DFT results

* Sc5AlN6 [C2/m]: DFT-r2SCAN formation energy from the elements -1.99 eV per atom
* MgFe [P6/mmm]: DFT-PBEsol formation energy from the elements 0.48 eV per atom
* IrOsSbTeS2 [#29]: r2SCAN+rVV10 formation energy from the elements -0.42 eV per atom
* Nb6AlBi [#139]: DFT-r2SCAN formation energy from the elements -0.10 eV per atom
* MnCo [P4mm]: DFT-r2SCAN formation energy from the elements -0.13 eV per atom
* LaO(O2) [#115]: DFT-r2SCAN formation energy from the elements -2.24 eV per atom
* SrCaW2O8 [#12]: PBE0 formation energy from the elements -2.64 eV per atom
* Tl2Co2O7 [#227]: DFT-r2SCAN formation energy from the elements -0.94 eV per atom